{"formula": "BCl3 on Si(111) terminated by one CH3 group per surface Si atom", "case": "molecularly adsorbed at 0.87 per nm²", "xc": "r²SCAN+rVV10", "shortest adsorbate-surface B(ads)···C(surf) contact (non-bonded) [Å]": 3.26, "largest B-Cl bond length change, adsorbed minus free molecule [Å]": 0.002}
{"formula": "BCl3/graphene (freestanding)", "case": "molecularly adsorbed at 0.77 per nm²", "xc": "r²SCAN+rVV10", "shortest adsorbate-surface B(ads)···C(surf) contact (non-bonded) [Å]": 3.36, "largest B-Cl bond length change, adsorbed minus free molecule [Å]": 0.002}